Calculated properties

| formula | space group | case | theory | remark | result |
|---|---|---|---|---|---|
| Nb2WS2Se4 | P3m1 | - | MS2 | doubtful: it includes the strain energy of another functional's geometry | E_f -0.83 eV per atom |
| CoPt2Cu2 | P-3m1 | - | r2SCAN | - | electronic density of states near the Fermi level (within about 0.2 eV) 0.665 states/eV per atom; DOS spin polarization near E_F -48.08 %; maximum local spin moment 2.077 μ_B |
| Nb2Ti3S2Se8 | P3m1 | - | rev-vdW-DF2 | - | average volume per atom 21.0 Å3/atom |
| TiTe3 | P4/mmm | -1% biaxial strain in the (110) plane | PBEsol | - | magnetization M 0.50 Bohr magnetons per atom |